Calculated properties

formula  symmetry  theory  result
Ba2Au3Al4As  P-4m2  TM  average DOS within approximately ±0.4 eV of the Fermi level 0.521 states/eV per atom
Al$_{3}$CoNi$_{2}$Pt$_{2}$  R3m  HISS  average DOS within approximately ±0.4 eV of the Fermi level 0.221 states/eV per atom; electron spin polarization in an energy window around E$_{F}$ -1.03 %; maximum atom-resolved spin moment 2.442 μ_B